HSE06 ΔSCF on r2SCAN+rVV10 geometries gives a Hf atom (in Cl3Hf; bonded to 3 Cl, and to 3 O of the surface) of reacted HfCl4 (split into Cl3Hf (on Hf and O) and Cl (on Hf)) on hydroxylated (1̄11) face of monoclinic-phase HfO₂ bearing 2.3 terminal and 2.3 bridging OH groups per square nanometer (coverage = 0.76/nm2) (remark: not checked against measurements; other products may be lower; less sure for a transition metal in a compound) a Hf 4f7/2 binding energy shift relative to Hf bonded to 4 Cl in gas-phase HfCl₄ of -2.35 eV.
GGA-PBEsol gives the band of the O-H stretch of weakly hydrogen-bonded OH bonded to Hf and Si (one mode per cell) at the reacting site after the step O-HfCl3* + N2H4 → O-HfCl2(NHNH2)* + HCl (earlier: HfCl4 binds at O-H and loses Cl as HCl) on α-cristobalite SiO₂(101) surface with 4.9 single silanol groups per nm² (in-plane cell area of 1.6 nm²) (remark: such values missed their lab check in r2SCAN+rVV10; the product may have lower forms) a harmonic vibrational wavenumber ν̃ of 3431 cm-1.
optB88-vdW//rev-vdW-DF2 gives the reaction Ru(tmm)(CO)3* → Ru(tmm)(CO)2* + CO* on Ru(0001) (tmm: trimethylenemethane) (remark: this method puts whole depositions too far uphill) a ΔE_rxn (species adsorbed separately) of -0.86 eV.
r2SCAN+rVV10 gives the reaction Zr* + 4 F* + CF3COOH(g) → Zr vacancy + ZrF3(CF3COO)(g) + HF(g) at a top Zr atom (originally bonded to 6 F) on β-ZrF₄ (100) facet (surface area of 1.54 nm² per cell) (remark: this method missed its lab check on which materials etch) a net reaction energy per atom removed of 3.71 eV.
HSE06 at r2SCAN's lattice predicts that the La_Al-Hᵢ associate in corundum (Al₂O₃) (charge -1, C1 symmetry, local vibrational mode: the highest of 3) has a harmonic mode frequency ω (80-site supercell, Brillouin zone sampled at one point) of 2021 cm-1.
rev-vdW-DF2 predicts that cyclo[CH₂CH₂CH₂CH₂CH]* on Co/Si-terminated CoSi₂(110) (remark: this method missed its lab check) has a ΔE_form (ref. CH₄(g) and H₂(g)) of 3.28 eV.
r²SCAN predicts that OZn (space group P6₃mc, no. 186) (WZ, [0001] tension, other σij = 0) has a d(Zn–O) of the most stretched bond at tensile strain ε = 20% of 3.104 angstrom.
scalar-relativistic PBE0 predicts that an isolated pair of neutral K and Te atoms (lowest electronic state found, relative to the separate atoms) (remark: not checked against measurements) has an interaction energy ΔE_int at 1.2 Å of 84.02 eV, an interaction energy ΔE_int at 1.3 Å of 57.47 eV, an interaction energy ΔE_int at 1.4 Å of 39.30 eV, an interaction energy ΔE_int at 1.5 Å of 27.08 eV, an interaction energy ΔE_int at 1.6 Å of 18.83 eV and an interaction energy ΔE_int at 1.8 Å of 9.022 eV.
rev-vdW-DF2 predicts that O adatom on free-standing monolayer SnO (remark: not checked against measurements) has a formation enthalpy of the neutral defect with respect to O₂(g) of -1.05 eV, a neutral defect formation energy (Sn-rich) of 1.57 eV and a neutral defect formation energy (O-rich) of -1.05 eV.
RPBE gives a B_Si center in Si₂V (space group P6₂22, no. 180) (remark: not checked against measurements) a defect formation energy relative to the lowest-energy B site at the V-rich limit where a native defect becomes spontaneous of 0.00 eV, a defect formation energy relative to the lowest-energy B site at the Si-rich limit where a native defect becomes spontaneous of 0.82 eV and a formation energy relative to the most stable B site, at the midpoint of the chemical potential range of 0.01 eV.
r2SCAN+rVV10 gives the reaction P-O + HF → P-F + H-O of one molecule with one P-O bond in borophosphosilicate glass with three B and two P to 14 Si (modelled as Si28B6P4O75) (at one 1.56 Å bond picked as typical, with the attacked P bonded to 4 O, and the leaving O to 1 P and 1 Si at an angle of 134° to the bond) (remark: barely checked against measurements; the glass is a bond-switching model; probably about 0.2 eV too low, to judge by coupled cluster on molecules; the highest of 2 saddles; the H passes by way of another atom; a higher saddle may lie on the way) a transition-state energy relative to the gas-phase molecule and pristine glass of 0.80 eV and an activation barrier ΔE‡ referenced to the molecule's most stable precursor state at the bond of 1.40 eV.
DLPNO-CCSD(T)/CBS//B3LYP-D4 plus ωB97M-V/SMD solvation gives the aqueous reaction H2O + Ge(OH)(GeH3)(SiH3)2 → Ge(OH)2(GeH3)(SiH3) + SiH4 (undissociated molecules at 1 mol/L in pure water, no explicit solvent) (remark: checked against only a few measurements) a reaction Gibbs energy ΔrG at 25 °C of -21.1 kJ/mol.
HSE06 on r2SCAN geometries gives an O atom (bonded to 3 In and 1 Zn at 1.96 to 2.41 Å) in amorphous mixed oxide of indium, gallium and zinc in the atomic proportions 4:2:3 (pristine, quenched model 6) (remark: such values missed their lab check; a learned potential made the glass) a ¹⁷O C_Q of 2.74 MHz.
rev-vdW-DF2 on r2SCAN+rVV10 geometries gives single Sb adatom on free-standing pristine graphene (remark: the same calculation in r2SCAN+rVV10 missed its lab check) an E_bind at the most favourable binding site, free-atom reference, positive when bound of 0.18 eV and an energy at the penetration transition state, referenced to the free atom of 10.97 eV.
a collision-limit estimate on CCSD(T)//PBE0-D3(BJ) predicts that the gas-phase reaction PtMe2(PMe3)2 → PtMe(PMe3)2 + Me (remark: not checked against measurements) has a log10 of an upper bound on the high-pressure rate constant in s⁻¹ at 200 °C of -11.5, a log10 of an upper bound on the high-pressure rate constant in s⁻¹ at 300 °C of -6.1 and a log10 of an upper bound on the high-pressure rate constant in s⁻¹ at 400 °C of -2.3.
PW6B95-D3(BJ)//ωB97X-D3(BJ) predicts that the gas-phase ligand exchange Cu(acac)2 + BH3 → CuH(acac) + BH2OC(CH3)(CHC(CH3)(O)) (acac: acetylacetonate) (remark: not checked against measurements) has a ΔHr(T = 298 K) of -31.6 kJ/mol.
r2SCAN+rVV10 gives zinc blende AlN with B on 20.8% of the cation sites (stress-free, one quasi-random Al38B10N48 cell) an effective coordination number of aluminum of 4.0, an average bond length of Al of 1.874 angstrom, an effective coordination number of boron of 3.8, an average bond length of B of 1.641 angstrom, an effective coordination number of nitrogen of 3.6 and an average bond length of N of 1.795 angstrom.
harmonic transition-state theory on optB88-vdW//rev-vdW-DF2 gives the elementary step *MoO → *Mo + *O on Mo(110) (remark: the same calculation in rev-vdW-DF2 missed its lab check on barriers) a log10 of the forward rate coefficient in s⁻¹ at 200 °C of 10.7, a log10 of the forward rate coefficient in s⁻¹ at 300 °C of 11.0, a log10 of the forward rate coefficient in s⁻¹ at 400 °C of 11.2 and a log10 of the backward rate constant in site⁻¹ s⁻¹ at 300 °C and unit coverages of 6.7.
PBE0-D3(BJ)/SMD//B3LYP-D4 with no outer waters gives the aqueous conversion of [Zn(C2H4O7P2)(H2O)3]²⁻ (distorted trigonal bipyramidal, singlet, ligand bound by 2 phosphoryl O, protonated at alcohol O) to [Zn(C2H5O7P2)(OH)(H2O)]²⁻ (tetrahedral, singlet, ligand bound by 2 phosphoryl O, protonated at alcohol O and phosphoryl O) (balanced by liquid water; ligand, in any protonation state: 1-hydroxyethane-1,1-diphosphonate) (remark: not checked against measurements) a standard free energy change ΔG° at 25 °C of -18.5 kJ/mol.
r²SCAN gives Mg-doped m-HfO₂ (P21/c), 3.12 cat% Mg, with 1.56% compensating O vacancies (in-plane lattice fixed to the polar phase's (111) plane at +1% biaxial strain, most stable orientation of this phase, one Hf₃₁MgO₆₃ special quasirandom structure) (remark: not checked against measurements) a min(apc, bpc, cpc) of 4.930 angstrom, an intermediate-length cell edge in the pseudocubic setting of 5.085 angstrom and a max(apc, bpc, cpc) of 5.286 angstrom.
RPBE//r2SCAN+rVV10 gives the reaction OH(surface) + 1/2 Br2(g) → Br(surface) + 1/2 O2(g) + 1/2 H2(g) on hydroxylated monoclinic ZrO₂(1̄11) with a bridging OH coverage of 4.5 per nm², in which 3.0 OH per nm² have been replaced by Br (surface area of 1.33 nm² per cell) (remark: not checked against measurements) an average ΔE of reaction over the coverage range from zero to the present coverage of 1.48 eV.
ωB97M-V without VV10//ωB97X-D3(BJ) predicts that gaseous GeHEt3 (name: triethylgermane) has a dipole moment μ of 0.55 D.
r2SCAN+rVV10 with HSE06 band edges gives a H_S center in wurtzite CdS (remark: this method missed its lab check) a highest stable charge state of 1 e and a lowest thermodynamically stable charge state of -1 e.
HSE06 predicts that wurtzite AlN co-doped with 25% Mg and 25% Zr on the cation sublattice, with the dopants filling adjacent basal planes one after another (unstrained Al₂₄Mg₁₂Zr₁₂N₄₈ supercell) has a c-axis longitudinal acoustic velocity with piezoelectric stiffening of 8.15 km s⁻¹.